{"formula": "AlI2Br", "sg": "C2/m, monoclinic", "xc": "r2SCAN+D4", "volume [Å³ per atom]": 42}
{"formula": "MnFeP2", "sg": "P21/m, monoclinic", "xc": "r2SCAN meta-GGA", "volume [Å³ per atom]": 12}
{"formula": "ScAsO4", "sg": "I41/a, tetragonal", "xc": "r2SCAN meta-GGA", "density [g/cm³]": 4.93, "energy above competing phases [meV/atom]": 10, "cohesive energy [eV/atom]": 5.51}
{"formula": "Pd8Au", "sg": "I4/mmm", "xc": "r2SCAN meta-GGA", "theoretical band gap [eV]": 0.0}